Compound & Space group & Case & Functional & Remark & Result \\
\hline
Na$_2$In$_2$SiS$_6$ & Cc & I$_{\mathrm{S}}$ (site 1 of 6), 1 in 24 & LDA & doubtful: it includes the strain energy of another functional's geometry & ΔE$_{sub}$ 1.31 eV \\
Nb$_3$B$_4$ & C2/m & Zr$_{\mathrm{Nb}}$ (7-fold site), 1 in 15 & PBEsol & - & density of states within about 0.4 eV of the Fermi energy 0.285 states/eV per atom \\